Calculated properties

* K2TiO3 (space group Imm2): GGA-PBEsol shear sound speed (polycrystalline) 3.060 km s⁻¹, Debye temperature from elastic constants 409.0 K